| formula | space group | system | functional | result |
|---|---|---|---|---|
| Ca3 Mg1 Se4 | P4/mmm | - | HSEsol | theoretical band gap 2.83 eV |
| Cr1 Pd4 | I4/m | - | DFT (r2SCAN) | average volume per atom 14.8 Å^3/atom |
| Ru7 W1 | P-6m2 | - | DFT (r2SCAN) | rigidity modulus 199 GPa; Young's modulus 498 GPa |
| Na2 O4 Si1 Zn1 | Pc | temperature: 300, mass of: Na, mass: 107.9 | Boltzmann equation in PET-MAD, on a structure that the potential relaxed and DFT didn't, with Na's mass set to 107.9 | direction-averaged lattice thermal conductivity κ_lat at room temperature from the phonon BTE with a machine learning potential and one element's atomic mass altered 3.11 W/m·K; κ_L along the highest-κ_L direction with one element's mass modified (BTE, MLIP, 300 K) 4.15 W/m·K; Boltzmann-transport lattice thermal conductivity κ_l along the poorest-conducting direction at room temperature from a machine-learned force field after mass substitution on one element 2.53 W/m·K; ratio of κ_ph along the most conductive direction to that along the least conductive at room temperature with one element assigned a different mass (Boltzmann transport, ML force field) 1.64; directionally averaged lattice thermal conductivity of the isotopically pure crystal at room temperature from the Boltzmann transport equation using a machine-learned interatomic potential, with a modified mass for one element 3.12 W/m·K; mean frequency-normalised phonon broadening at room temperature from Boltzmann transport using an ML force field with one element's atomic mass artificially changed 3.22 % |
| Mo3 V1(331) slab | Fm-3m | - | DFT (r2SCAN) | E_surf 3.31 J/m2 |
| Si5 Y3 | P-62c | - | DFT (r2SCAN) | rigidity modulus 65 GPa; Young's modulus 156 GPa |
| Cu2 Mg1 S4 Si1 | I-42m | - | the Bethe-Salpeter equation for an X-ray absorption spectrum (on r²SCAN's bands) | X-ray absorption cross section at the first maximum of the sulfur K edge from the Bethe–Salpeter equation 0.21 Mb |
| Fe3Co4Al | Im-3m | - | DFT (r2SCAN) | rigidity modulus 121 GPa; Young's modulus 302 GPa |
| γ-Sr2GeSe4 | - | - | r²SCAN+rVV10 | rigidity modulus 18 GPa; Young's modulus 45 GPa |
| SrLa2Mg3Sb2O12 | P1 | - | r²SCANh | theoretical band gap 5.26 eV |
| In3Al5O12 | Ia-3d | - | hybrid DFT (HSE06) | theoretical band gap 4.22 eV |
| Al4 C2 S1 Se1 | I-4 | temperature: 900 | Boltzmann equation in r²SCAN | lattice thermal conductivity (κ_xx + κ_yy + κ_zz)/3 at 900 K (r2SCAN, BTE) 9.86 W/m·K; minimum over directions of the lattice thermal conductivity κ_l at 900 K from r2SCAN Boltzmann transport 9.65 W/m·K; max-to-min anisotropy ratio of the phonon thermal conductivity at 900 K from r²SCAN BTE calculations 1.07; r2SCAN BTE mode-averaged phonon linewidth normalized by frequency at 900 K 1.62 %; Wigner coherence term as a fraction of the total lattice thermal conductivity at 900 K (r2SCAN, Boltzmann transport) 3.25 % |
| As1 Cd2 Ge2 P3(101) slab | C2 | - | DFT (r2SCAN) | E_surf 0.70 J/m2 |
| Na2 Pt1 Se2 | Cmc21 | - | r²SCAN+rVV10 | calculated density 6.04 g/cm3; energy relative to competing phases -30 meV/atom; cohesion energy 3.69 eV atom⁻¹ |
| Ag2 Cd1 Ge1 Te4 | Pc | - | hybrid DFT (HSE06) | average volume per atom 32.5 Å^3/atom |
| LaPt2B2C | I4/mmm | - | DFT (r2SCAN) | net spin moment 0.00 μB per atom |